First-principles data

Compound, Space group, Method, Bulk modulus [GPa], observed
orthorhombic V2Cu, Immm, DFT (r2SCAN), 138, -
monoclinic Na3BiMg2O6, C2/m, r2SCAN+rVV10, 103, -
cubic Sc3Se3S, I4132, DFT (r2SCAN), 63, -
tetragonal Fe4Ir, I4/m, DFT (r2SCAN), 206, -
SrCd3O4, Imm2, DFT (r2SCAN), 103, -
rhombohedral lanthanum nickel manganese oxide, -, DFT (r2SCAN), 183, -
tetragonal Ba4In2Te2S5, P4/mbm, r2SCAN+rVV10, 39, -
orthorhombic Y6MgRh2, Immm, DFT (r2SCAN), 59, -
trigonal Sc3SiTe2, P-3m1, DFT (r2SCAN), 68, -
orthorhombic Sc4As3S, Cmmm, DFT (r2SCAN), 95, -
bismuthinite (bismuth sulphide), Pnma, r2SCAN+rVV10, 36, bulk modulus 36.6 GPa
Sr4AuZn3, P4/mmm, DFT (r2SCAN), 32, -
CaZn10Al2, Fmmm, DFT (r2SCAN), 81, -
ScAl2Ge2, P-3m1, DFT (r2SCAN), 81, -
Heusler Ni2MnGe, Fm-3m, DFT (r2SCAN), 174, -
rhombohedral Mn2Co4GaGe, R-3m, DFT (r2SCAN), 204, -
MnGa2, P4/mmm, DFT (r2SCAN), 78, -
orthorhombic Cu3AsSe2S2, Pmn21, DFT (r2SCAN), 74, -
orthorhombic Y3TiN4, Cmmm, DFT (r2SCAN), 190, -
triclinic YWN2, P-1, DFT (r2SCAN), 240, -
α-zirconium(IV) molybdate, -, r2SCAN+rVV10, 35, bulk modulus 17 GPa (α)
trigonal barium zinc oxide, P3121, r2SCAN+rVV10, 96, -
monoclinic Ti5Se8, C2/m, r2SCAN+rVV10, 63, -
orthorhombic SrCa2Zn4, Immm, DFT (LDA), 41, -